According to TM, CdZr3N [Cmcm] (remark: doubtful: it includes the strain energy of another functional's geometry) has a formation energy of -0.9 eV per atom. At the SCAN level, alpha-Ga2O3 [R-3c] (remark: doubtful: it includes the strain energy of another functional's geometry) shows a formation energy of -2.1 eV per atom. Experiment gives Ga2O3 (β, monoclinic, C2/m) a formation enthalpy of -1089.1 kJ/mol.